Within the Boltzmann equation for a metal (on r²SCAN's electron-phonon coupling, with PBEsol's spin-orbit correction), Hf₂SiAs₃ [P4̄m2, #115] is found to have an electronic mean free path ℓ at T = 300 K from r²SCAN, with any spin–orbit coupling correction included of 7.6 nm, a phonon contribution to the electrical resistivity at 300 K of 33.85 micro-ohm cm, an electrical resistivity of a square nanowire 8 nm wide at 300 K (r2SCAN, with any SOC correction) of 46.6 micro-ohm cm, a τ_Drude (300 K, r2SCAN, SOC-corrected where applicable) of 10.3 fs, a r2SCAN electrical resistivity anisotropy ratio (max/min, including any SOC correction) of 6.26 and a phonon-limited resistivity at 300 K along the most conductive direction (r2SCAN, with any spin-orbit correction) of 24.37 micro-ohm cm.